Simulation summary

Ni substituting for Rh (Ni_Rh) in Rh2PdSb (I4/mmm) (substituted fraction x = 1/16) was studied in DFT (PBEsol), where its substitution energy equals 0.1 eV.
Within r2SCAN meta-GGA, FePdAl2 (P4/mmm) is found to have a density of states within about 0.2 eV of the Fermi level of 0.227 states/eV per atom and a mean Fermi velocity of 5.915 10⁵ m/s.
Within DFT (PBEsol), Ag2Al3 (R-3m) is found to have a density of states within about 0.4 eV of the Fermi level of 0.308 states/eV per atom.
Vanadium substituting for Ta in A15 Ta3Au (Pm-3n) (substituted fraction x = 1/24) was studied in r2SCAN meta-GGA, where its lattice constant a equals 5.199 Å, its mean distance from the doped site to its 14 nearest neighbours equals 3.003 Å and its change in volume per atom equals -0.683 %.